| Crystal | Symmetry | System | Theory | Surface energy [J/m2] |
|---|---|---|---|---|
| Au1 P1 | Imma | (121)-oriented surface | DFT-r2SCAN | 0.74 |